Calculated properties

Calculations on an O dangling bond (backed by one Si) with added H near the interface of SiO2 on Si(111) (in the amorphous SiO2, 4.2 Å away from interface 1) with HISS (remark: one site in one model; the defect moves or rebonds away from this site; a lower structure may be missing; the same calculation in HSE06 missed its lab check) yield a binding energy (positive if bound) relative to a free H atom (Fermi level at the VBM of Si) of 2.38 eV, a binding energy (positive if bound) relative to a free H atom (Fermi level at mid-gap of Si) of 3.08 eV and a binding energy (positive if bound) relative to a free H atom (Fermi level at the CBM of Si) of 3.78 eV.